First-principles data

Task: estimate the PET-OMAD-S (machine-learned potential) result for Ag3NbTe3S (space group R3m).
Answer: B0 25 GPa